First-principles data

Crystal, Symmetry, Case, Functional, Surface energy [J/m2]
TlIO4, I41/a, "(100) slab, 8.8 Å film", r2SCAN+SOC, 0.23